Simulation summary

Q: What does one-shot HSE06 on r2SCAN+rVV10 orbitals and geometries give for a free-standing (001) film of 6 cation layers cut from brookite (Pbca) TiO2 (indexed on a 9.2 × 5.4 × 5.1 Å cell, with 5 H2O taken up on each face per 50 Å² cell) (remark: not checked against measurements; some molecules are loosely bound and turn easily; sensitive to the arrangement of H; one-shot gaps come out too wide in this compound; the k-mesh can miss a band edge)?
A: The χ (face with higher E<sub>vac</sub>) is 3.15 eV, the E<sub>vac</sub> − E<sub>CBM</sub> on the side where the vacuum level is lower is 2.41 eV and the calculated band gap E<sub>g</sub> (counting any surface states) is 4.33 eV.

Q: What does optB88-vdW//rev-vdW-DF2 give for the reaction MoBr<sub>4</sub>(g) + 4/3 SiH<sub>3</sub>CH<sub>3</sub>(g) → Mo(s) + 4/3 SiBr<sub>3</sub>CH<sub>3</sub>(g) + 2 H<sub>2</sub>(g) (remark: this method missed its lab check, putting depositions too far uphill)?
A: The ZPE-uncorrected reaction energy (electronic energies only) is -2.25 eV, the Gibbs free energy of reaction at 200 °C and 1 bar partial pressure of each gas is -2.58 eV, the Gibbs free energy of reaction at 300 °C and 1 bar partial pressure of each gas is -2.63 eV and the Gibbs free energy of reaction at 400 °C and 1 bar partial pressure of each gas is -2.69 eV.